First-principles data

We ran r2SCAN+D3(BJ)-ATM on rhombohedral LaBiAl2O6 in R32, no. 155 (+2% biaxial strain in the (0001) plane, other dimensions held) and found that its E(ε) − E(0) is 13.17 meV/atom and its average in-plane normal stress (+ tensile, − compressive) is 9.391 GPa. We ran EDIP (force field) on 8H-carborundum in P6_3mc, no. 186 (+1.6% biaxial strain in the (10-10) plane, other dimensions held) and found that its E(ε) − E(0) is 9.156 meV/atom and its average in-plane normal stress (+ tensile, − compressive) is 8.672 GPa. We ran PET-MAD-S 1.6 (machine-learned potential) on orthorhombic TiGeO4 in Cmmm, no. 65 (-2% biaxial strain in the (100) plane) and found that its E(ε) − E(0) is 15.77 meV/atom and its average in-plane normal stress (+ tensile, − compressive) is -13.29 GPa. We ran PET-MAD-S 1.6+D3(BJ) (machine-learned potential) on MoWS4 in P-6m2 (+1% biaxial strain in the (0001) plane) and found that its E(ε) − E(0) is 3.478 meV/atom and its average in-plane normal stress (+ tensile, − compressive) is 3.047 GPa.